First-principles data

BeSe2Zn in Pna21
functional: r2SCAN
theoretical band gap: 3.17 eV

MnPd3O6 in Cmmm
functional: HISS
remark: doubtful
theoretical band gap: 1.64 eV

CoGa3Ni2 in P4/mmm
functional: PBEsol+SOC
theoretical band gap: 0.00 eV

MoS2Se6W3 in P3m1, +1.5% isotropic strain within the (0001) plane
functional: HISS
theoretical band gap: 0.61 eV

BiIrO6Sr2 in P-1
functional: PBEsol
remark: not the ground state
theoretical band gap: 0.00 eV

SeTe2 in R3m, +2.4% isotropic strain within the (0001) plane
functional: evGW@r2SCAN
theoretical band gap: 0.46 eV

NiAs-type niobium monosulfide, +2% uniaxial deformation along [1-100], cell otherwise fixed
functional: mBEEF
theoretical band gap: 0.00 eV

HfW3 in P4/mmm
functional: HSE06
theoretical band gap: 0.00 eV